DFT results

Compound, Space group, System, Method, Result
B1 Sc2 Se1 Si1, P-6m2, spin-orbit: if heavy, r2SCAN, "r2SCAN square-wire resistivity ρ (w = 8 nm, T = 300 K, any SOC correction included) 18.2 μΩ-cm"
Ni2GeSi, P21/m, spin-orbit: if heavy, r2SCAN, "r2SCAN square-wire resistivity ρ (w = 8 nm, T = 300 K, any SOC correction included) 18.5 μΩ-cm"
N2 Sc1 Zr1, P4/mmm, spin-orbit: if heavy, r2SCAN, "r2SCAN square-wire resistivity ρ (w = 8 nm, T = 300 K, any SOC correction included) 26.9 μΩ-cm"
As1 Sc4 Se3, P63/mmc, spin-orbit: if heavy, r2SCAN, "r2SCAN square-wire resistivity ρ (w = 8 nm, T = 300 K, any SOC correction included) 40.1 μΩ-cm"
N4 O1 Ti4, I4/m, spin-orbit: if heavy, r2SCAN, "r2SCAN square-wire resistivity ρ (w = 8 nm, T = 300 K, any SOC correction included) 20.6 μΩ-cm"
Li2 Ni1 Si1, F-43m, spin-orbit: if heavy, r2SCAN, "r2SCAN square-wire resistivity ρ (w = 8 nm, T = 300 K, any SOC correction included) 17.1 μΩ-cm"
Al1 C3 Ti4, P63/mmc, spin-orbit: if heavy, r2SCAN, "r2SCAN square-wire resistivity ρ (w = 8 nm, T = 300 K, any SOC correction included) 29.0 μΩ-cm"
Ba4O3, R-3m, -, r2SCAN, "r2SCAN square-wire resistivity ρ (w = 8 nm, T = 300 K, any SOC correction included) 87.7 μΩ-cm; Drude momentum relaxation time of electrons at 300 K in r2SCAN, with any spin-orbit coupling correction included 10.4 fs; r2SCAN Ziman electron-phonon resistivity at 77 K, SOC-corrected where applicable 14.65 μΩ-cm; plasma energy ħω_p (r2SCAN) 2.38 eV; phonon-limited TCR at 300 K (r2SCAN, including any SOC correction) 0.359 % per K; resistivity anisotropy ρ_max/ρ_min (r2SCAN, with any spin-orbit correction) 3.23"
Ca2 La1 N2 Na5, R-3m, spin-orbit: if heavy, r2SCAN, "r2SCAN square-wire resistivity ρ (w = 8 nm, T = 300 K, any SOC correction included) 15.5 μΩ-cm"
Ti2GaC, R-3m, spin-orbit: if heavy, r2SCAN, "r2SCAN square-wire resistivity ρ (w = 8 nm, T = 300 K, any SOC correction included) 20.9 μΩ-cm"
Co2 In1 P1, Pmmn, spin-orbit: if heavy, r2SCAN, "r2SCAN square-wire resistivity ρ (w = 8 nm, T = 300 K, any SOC correction included) 19.0 μΩ-cm"
ScMgNiGa2Al10, P4mm, spin-orbit: if heavy, r2SCAN, "r2SCAN square-wire resistivity ρ (w = 8 nm, T = 300 K, any SOC correction included) 17.0 μΩ-cm"
B10 Be2 Ti5 V1, Amm2, spin-orbit: if heavy, r2SCAN, "r2SCAN square-wire resistivity ρ (w = 8 nm, T = 300 K, any SOC correction included) 30.6 μΩ-cm"
Al7 Mg2 O1, R-3m, spin-orbit: if heavy, r2SCAN, "r2SCAN square-wire resistivity ρ (w = 8 nm, T = 300 K, any SOC correction included) 10.6 μΩ-cm"
B4 Mo1 Ru1, Pmmn, spin-orbit: if heavy, r2SCAN, "r2SCAN square-wire resistivity ρ (w = 8 nm, T = 300 K, any SOC correction included) 10.9 μΩ-cm"
B4 Mg1 N2 Sc2 Zr1, R-3m, spin-orbit: if heavy, r2SCAN, "r2SCAN square-wire resistivity ρ (w = 8 nm, T = 300 K, any SOC correction included) 27.0 μΩ-cm"
fluorite-type CuAl2, Fm-3m, spin-orbit: if heavy, r2SCAN, "r2SCAN square-wire resistivity ρ (w = 8 nm, T = 300 K, any SOC correction included) 13.4 μΩ-cm"
Ge1 N1 Ti2 Zr1, Cmcm, spin-orbit: if heavy, r2SCAN, "r2SCAN square-wire resistivity ρ (w = 8 nm, T = 300 K, any SOC correction included) 22.3 μΩ-cm"
C15 CaAl2, Fd-3m, -, r2SCAN, "r2SCAN square-wire resistivity ρ (w = 8 nm, T = 300 K, any SOC correction included) 27.1 μΩ-cm; Drude momentum relaxation time of electrons at 300 K in r2SCAN, with any spin-orbit coupling correction included 13.4 fs; r2SCAN Ziman electron-phonon resistivity at 77 K, SOC-corrected where applicable 0.99 μΩ-cm; ħω_p (r2SCAN, incl. any SOC correction) 6.01 eV; phonon-limited TCR at 300 K (r2SCAN, including any SOC correction) 0.389 % per K; resistivity anisotropy ρ_max/ρ_min (r2SCAN, with any spin-orbit correction) 1.00"
Sc3 Se4, C2/m, spin-orbit: if heavy, r2SCAN, "r2SCAN square-wire resistivity ρ (w = 8 nm, T = 300 K, any SOC correction included) 55.1 μΩ-cm"
As1 Cu6 Se1, P4mm, spin-orbit: if heavy, r2SCAN, "r2SCAN square-wire resistivity ρ (w = 8 nm, T = 300 K, any SOC correction included) 30.9 μΩ-cm"
Br2 C1 Zr2, P-3m1, spin-orbit: if heavy, r2SCAN, "r2SCAN square-wire resistivity ρ (w = 8 nm, T = 300 K, any SOC correction included) 57.3 μΩ-cm"
Ru2 Sc1 Ti1, P4/mmm, spin-orbit: if heavy, r2SCAN, "r2SCAN square-wire resistivity ρ (w = 8 nm, T = 300 K, any SOC correction included) 14.9 μΩ-cm"
ordered NiIn0.5Ga0.5, P63/mmc, spin-orbit: if heavy, r2SCAN, "r2SCAN square-wire resistivity ρ (w = 8 nm, T = 300 K, any SOC correction included) 14.1 μΩ-cm"
Ag3 Mg1, R-3m, spin-orbit: if heavy, r2SCAN, "r2SCAN square-wire resistivity ρ (w = 8 nm, T = 300 K, any SOC correction included) 14.2 μΩ-cm"
Ru1 Sc2 Si1, Fm-3m, spin-orbit: if heavy, r2SCAN, "r2SCAN square-wire resistivity ρ (w = 8 nm, T = 300 K, any SOC correction included) 43.7 μΩ-cm"
Ca2 O9 Sr6 Y1, P-3m1, -, r2SCAN, "r2SCAN square-wire resistivity ρ (w = 8 nm, T = 300 K, any SOC correction included) 123.0 μΩ-cm; Drude momentum relaxation time of electrons at 300 K in r2SCAN, with any spin-orbit coupling correction included 9.4 fs; r2SCAN Ziman electron-phonon resistivity at 77 K, SOC-corrected where applicable 11.51 μΩ-cm; ħω_p (r2SCAN, incl. any SOC correction) 2.01 eV; relative temperature coefficient of the electron-phonon resistivity, d(ln ρ)/dT, at 300 K 0.406 % per K; resistivity anisotropy ρ_max/ρ_min (r2SCAN, with any spin-orbit correction) 10.98"
Be2 Ga2 Nb3 Si2, Immm, spin-orbit: if heavy, r2SCAN, "r2SCAN square-wire resistivity ρ (w = 8 nm, T = 300 K, any SOC correction included) 26.5 μΩ-cm"
Ca2 N1, R-3m, -, r2SCAN, "r2SCAN square-wire resistivity ρ (w = 8 nm, T = 300 K, any SOC correction included) 26.2 μΩ-cm; Drude momentum relaxation time of electrons at 300 K in r2SCAN, with any spin-orbit coupling correction included 62.6 fs; r2SCAN Ziman electron-phonon resistivity at 77 K, SOC-corrected where applicable 0.88 μΩ-cm; ħω_p (r2SCAN, incl. any SOC correction) 2.82 eV; phonon-limited TCR at 300 K (r2SCAN, including any SOC correction) 0.410 % per K; resistivity anisotropy ρ_max/ρ_min (r2SCAN, with any spin-orbit correction) 21.25"
Ge1 Sc5 Se5, C2/m, -, r2SCAN, "r2SCAN square-wire resistivity ρ (w = 8 nm, T = 300 K, any SOC correction included) 46.5 μΩ-cm; Drude momentum relaxation time of electrons at 300 K in r2SCAN, with any spin-orbit coupling correction included 21.7 fs; electron-phonon resistivity at 77 K in the Ziman approximation 3.25 μΩ-cm; ħω_p (r2SCAN, incl. any SOC correction) 2.82 eV; phonon-limited TCR at 300 K (r2SCAN, including any SOC correction) 0.382 % per K; resistivity anisotropy ρ_max/ρ_min (r2SCAN, with any spin-orbit correction) 1.27"
N2 Sc1 Ti1, P4/mmm, spin-orbit: if heavy, r2SCAN, "r2SCAN square-wire resistivity ρ (w = 8 nm, T = 300 K, any SOC correction included) 21.5 μΩ-cm"
Na2PdH2, I4/mmm, spin-orbit: if heavy, r2SCAN, "r2SCAN square-wire resistivity ρ (w = 8 nm, T = 300 K, any SOC correction included) 65.1 μΩ-cm"